Computed values

* the aqueous oxidation of the Si-Si bond of SiF3-SiF3 (a cluster model of silicon) by H2O2, 3 further explicit waters, etchant at 1 mol/L, multistep oxidation: ωB97M-V/SMD//B3LYP-D4 (remark: this method missed its lab check) ΔE_elec of the reactant complex vs. separated reactants -60.2 kJ/mol, Eel(TS1, Si-O formation) − Eel(separated reactants) -57.8 kJ/mol, electronic energy of the first intermediate (adduct) relative to the separated reactants -66.4 kJ/mol, electronic energy of the second transition state relative to the separated reactants -60.6 kJ/mol, Eel(INT2, adduct) − Eel(separated reactants) -66.6 kJ/mol, ΔE(TS3, H transfer) relative to isolated reactants -65.7 kJ/mol
* alpha-aluminum oxide [R3̄c, #167], Pb_Al, charge 0, spin 1/2, about C3 symmetry, nucleus: O with 3 Al at 1.81 to 1.94 Å and 1 Pb at 2.10 Å, 2.1 Å from the atom with the most spin, mean of 3 alike: r2SCAN on HSE06 geometries ¹⁷O quadrupole coupling constant 1.90 MHz, Voronoi spin population of the atom 0.155 electrons